Calculated properties

With r²SCAN+rVV10, we obtain for the band of the antisymmetric Si-Cl stretch of Cl bonded to Si (3 modes per cell) at the reacting site before the step O-H* + O-Si(SiCl3)Cl2* → (O)2Si(SiCl3)Cl* + HCl (earlier: Si2Cl6 binds at O-H and loses Cl as HCl; SiCl3 = trichlorosilyl) on amorphous InGaZnO4 surface model (OH coverage = 6.9 nm⁻²) (slab model with a cell area of 1.2 nm²) (remark: such values missed their lab check in r2SCAN+rVV10; one small patch, and a learned potential made the glass) a harmonic wavenumber of the band's lowest mode of 548 cm-1, a harmonic wavenumber of the band's highest mode of 579 cm-1, a harmonic wavenumber (as seen by a field normal to the surface) of 572 cm-1 and a harmonic wavenumber (as seen by a field parallel to the surface) of 567 cm-1. Calculations on the band of the bend of OH bonded to Si (mixed with the Si-O stretch of OH bonded to Si; motion of the slab's own bonds; 4 modes per cell) on Si(100)-(2×1) surface made up of H–Si–Si–OH dimers with all OH groups on one side of the row (slab model with a cell area of 1.2 nm²) with r²SCAN+rVV10 yield a harmonic wavenumber of the band's lowest mode of 890 cm-1 and a harmonic wavenumber of the band's highest mode of 915 cm-1. With r²SCAN+rVV10, we obtain for the band of the antisymmetric deformation of CH3 bonded to Si (4 modes per cell) at the reacting site before the step O-H* + SiMe3(NMe2) → O-SiMe3* + HNMe2 on α-cristobalite SiO2(101) with 2.4 OSiMe3 and 2.4 OH per nm² (1.6 nm² cell) (remark: such values missed their lab check in r2SCAN+rVV10; one of several forms of this termination) a harmonic wavenumber of the band's lowest mode of 1440 cm-1 and a harmonic wavenumber of the band's highest mode of 1456 cm-1. Calculations on the band of the O-H stretch of hydrogen-bonded OH bonded to Si (2 modes per cell) at the reacting site before the step O-H* + SiMe3(NMe2) → O-SiMe3* + HNMe2 on β-phase Si3N4 (0001) surface with areal densities of 6.0 OH/nm² and 6.0 NH/nm² (slab model with a cell area of 1.5 nm²) with r²SCAN+rVV10 (remark: such values missed their lab check in r2SCAN+rVV10) yield a harmonic wavenumber of the band's lowest mode of 3607 cm-1, a harmonic wavenumber of the band's highest mode of 3615 cm-1, a harmonic wavenumber (as seen by a field normal to the surface) of 3607 cm-1 and a harmonic wavenumber (as seen by a field parallel to the surface) of 3613 cm-1. With r²SCAN+rVV10, we obtain for the band of the O-H stretch of OH bonded to Si (3 modes per cell) at the reacting site before the step O-H* + MoO2Cl2 → O-MoO2Cl* + HCl on Si0.5Ge0.5(100), dimers OH-terminated on Si and H-terminated on Ge, alternating sides along the row (slab model with a cell area of 1.2 nm²) (remark: one random arrangement of the alloy) a harmonic wavenumber of the band's lowest mode of 3798 cm-1 and a harmonic wavenumber of the band's highest mode of 3805 cm-1. Calculations on the band of the antisymmetric deformation of CH3 bonded to N (12 modes per cell) at the reacting site after the step O-H* + Hf(NMe2)4 → O-Hf(NMe2)3* + HNMe2 on OH/H-terminated AlN(10-10) (one OH on each surface Al, one H on each surface N) (slab model with a cell area of 0.9 nm²) with r²SCAN+rVV10 (remark: noisy force constants; the product may have lower forms) yield a harmonic wavenumber of the band's lowest mode of 1454 cm-1 and a harmonic wavenumber of the band's highest mode of 1510 cm-1. With r²SCAN+rVV10, we obtain for the band of the antisymmetric deformation of CH3 bonded to N (mixed with the umbrella of CH3 bonded to N; the higher in wavenumber of 2 such; 15 modes per cell) at the reacting site after the step Ti(NMe2)4 → Ti(NMe2)3* + NMe2* on bare Ru(0001) (1.0 nm² cell) (remark: such values missed their lab check in r2SCAN+rVV10; the product may have lower forms) a harmonic wavenumber of the band's lowest mode of 1414 cm-1 and a harmonic wavenumber of the band's highest mode of 1495 cm-1. Calculations on the band of the Hf-O stretch of OH bonded to Hf (mixed with the motion of the slab's own bonds; 3 modes per cell) at the reacting site before the step O-H* + O-Hf(OH)3* → (O)2Hf(OH)2* + H2O (earlier: HfCl4 binds at O-H and loses Cl as HCl, then H2O replaces the grafted group's Cl with OH, releasing HCl (three times)) on hydroxylated α-Al2O3(0001), with 15.3 bridging OH per nm² (1.4 nm² cell) with r²SCAN+rVV10 (remark: such values missed their lab check in r2SCAN+rVV10; less sure, as it couples to atoms that were held) yield a harmonic wavenumber of the band's lowest mode of 563 cm-1, a harmonic wavenumber of the band's highest mode of 602 cm-1, a harmonic wavenumber (as seen by a field normal to the surface) of 585 cm-1 and a harmonic wavenumber (as seen by a field parallel to the surface) of 597 cm-1.